Within AM05, Si4GeSn3 (P2) (+2.4% uniaxial strain along [001], other dimensions held) is found to have a N(E) within ~0.2 eV of E_F of 0.040 states/eV per atom, an E(ε) − E(0) of 4.559 meV atom⁻¹ and a uniaxial stress σ (positive in tension) of 2.372 GPa.